* cubic Cu(100) on rhombohedral Al6Ge5(11-20): r²SCAN+rVV10 (remark: this method failed a lab check: work of separation) ideal work of separation 2.59 J/m^2
* P-62m TaN(10-10) on Fd-3m ZnGa2O4(111): r²SCAN+rVV10 (remark: this method failed a lab check: work of separation) ideal work of separation 3.78 J/m^2